1. Mn on the Si site at the (011) twin boundary in MnP-type NiSi, number of solute atoms per unit GB area = 1.51 nm⁻²: DFT-r2SCAN (remark: the solute's site lies off the boundary plane) nearest-neighbour Mn–Ni spacing (minimum) 2.42 Å, nearest-neighbour Mn–Si spacing (minimum) 2.66 Å, Bader-analysis charge state of the manganese solute (negative = electrons gained) 0.80 e, normal expansion relative to the clean grain boundary 0.04 Å, magnetic moment at the Mn solute site 3.96 μB